DFT results

1. silicon (100) surface in the 2×1 reconstruction with one hydrogen atom at each end of every dimer, etch step (*Si)2(*SiH)SiI + I2(g) → (*Si)(*SiH)SiI2 + *SiI (I2 breaking the Si-Si back bond), A_cell = 1.18 nm²: r2SCAN+rVV10 (remark: not checked against measurements) adsorption energy before reaction (negative if bound) -0.40 eV, reaction energy (from the separated reactants to the product) 0.56 eV
2. α-cristobalite SiO2(101) with 4.9 single silanols per nm², reaction O-SnCl3* + NH3 → O-SnCl2(NH2)* + HCl (co-reactant's ligand exchange; following O-H* + SnCl4 → O-SnCl3* + HCl; the grafted Sn is bonded to one O of the surface), 1.63 nm² cell: HSE06-D3(BJ)//r2SCAN+rVV10 with a ωB97M-V cluster correction (remark: not checked against measurements) adsorption energy before reaction (negative if bound) -1.29 eV, reaction energy (from the separated reactants to the separated products) 0.55 eV, reaction energy (from the separated reactants to the adsorbed products, before desorption) 0.12 eV, desorption energy of the gaseous product 0.43 eV
3. otherwise H-covered Ge(001)-2×1, reaction Al(CH3)3(g) → Al(CH3)2* + CH3* (dissociative adsorption) at the two atoms of one dimer (bare Ge and bare Ge), 2.56 nm² cell: HSE06-D3(BJ)//r2SCAN+rVV10 with a ωB97M-V cluster correction (remark: not checked against measurements) adsorption energy before reaction (negative if bound) -0.84 eV, reaction energy (from the separated reactants to the product) -2.00 eV
4. bilayer-stepped 4H-SiC(0001), otherwise H-saturated, reaction GeH4(g) → GeH3* + H* (dissociative adsorption) at two neighbouring atoms of a step's edge (bare C and bare C), in-plane supercell area 2.62 nm²: RPBE//r2SCAN+rVV10 (remark: not checked against measurements) adsorption energy before reaction (negative if bound) 0.13 eV, reaction energy (from the separated reactants to the product) -2.89 eV
5. hydroxylated β-Ga₂O₃(010) with 5.8 terminal and 5.8 bridging OH/nm², reaction O-GaEt2* + O3 → O-GaEt(CH2CH2-OOOH)* (oxidant's insertion; following O-H* + GaEt3 → O-GaEt2* + C2H6; the grafted Ga is bonded to one O and one OH of the surface), in-plane supercell area 1.37 nm²: RPBE//r2SCAN+rVV10 (remark: not checked against measurements; an electron probably moves on adsorption; its electronic state is in doubt; the surface has already gained unpaired spins) adsorption energy before reaction (negative if bound) -0.35 eV
6. hydroxylated monoclinic HfO₂(1̄11), with 2.3 terminal OH, 2.3 bridging OH and 2.3 H₂O per nm², reaction O-H* + TiCl4 → O-TiCl3* + HCl (first ligand exchange), A_cell = 1.31 nm²: HSE06-D3(BJ)//r2SCAN+rVV10 (remark: not checked against measurements; includes a rearrangement of the surface; other bonds change too) adsorption energy before reaction (negative if bound) -2.39 eV
7. bare InP(110), etch step COF2(g) → COF (on 1 P) + F (on 1 In) (COF2 breaking its C-F bond), 1.47 nm² cell: ωB97M-V//r2SCAN+rVV10 (remark: not checked against measurements; the adsorbed state is a chemically bound adduct; the path starts from an adduct) adsorption energy before reaction (negative if bound) -0.56 eV
8. H-covered GaN(0001), reaction SiH2Cl2(g) + H* → SiH2Cl* + HCl(g) (exchange with a surface group; the molecule's Cl atom bonds to the surface group's H atom, and the rest of the molecule stays on the surface) at a surface Ga atom, H on three top atoms in four, 1.05 nm² cell: r2SCAN+rVV10 (remark: not checked against measurements) adsorption energy before reaction (negative if bound) -0.71 eV, reaction energy (from the separated reactants to the separated products) 0.73 eV, reaction energy (from the separated reactants to the adsorbed products, before desorption) -0.16 eV, desorption energy of the gaseous product 0.90 eV